Computed values

| Compound | Symmetry | System | Functional | Remark | Result |
|---|---|---|---|---|---|
| Fe3B2 | P4/mbm, tetragonal | substitutional Ni impurity at the Fe site (4-fold site), 1 in 24 | WC | - | density of states N(E) averaged over approximately E_F ± 0.4 eV 0.748 states/eV per atom; spin polarization near E_F -22.12 %; net spin magnetic moment per cell 44.27 μB; maximum local spin moment 2.169 μB |
| CoCr | Pmma, orthorhombic | (001) surface plane, 12.9 Å film | r2SCAN-L | - | calculated band gap 0.0 eV |
| SnAu3Mg2Sr3 | Amm2, orthorhombic | (010) surface plane, 13.5 Å film | HSE03 | - | calculated band gap 0.0 eV |
| Zn3SSeTe | Imm2, orthorhombic | (100) surface plane, 8.1 Å film | rSCAN | doubtful: it includes the strain energy of another functional's geometry | surface formation energy 0.4 J/m^2 |
| 413 MAX phase AlTi4N3 | - | - | PBEsol+DMFT | - | maximum long-time d-shell magnetic moment in the paramagnetic phase 0.085 μB; largest instantaneous d-shell magnetic moment 1.537 μB |
| ZnAg2AsS4 | I-4, tetragonal | - | DFT-PBEsol | - | density of states N(E) averaged over approximately E_F ± 0.4 eV 0.303 states/eV per atom |
| ZrPd2Au | I4/mmm | - | r2SCAN+SOC | - | calculated band gap 0.0 eV |
| Sn2Pb4STe5 | P3m1, trigonal | substitutional I impurity at the Te site (site 3 of 5), 1 in 20 | PET-OMat-S (machine-learned potential) | - | substitution energy E_sub -0.2 eV |